HSE06 predicts that the (10-14) surface of CaNi(CO3)2 [R-3] (ending in O over O and C, from the bulk band edges) has an electron affinity of 2.18 eV.

HSE06 gives a La3Au3Sb4(211) slab [#220] (Au termination above 2 Sb, from the bulk band edges) an ionization potential of 5.18 eV.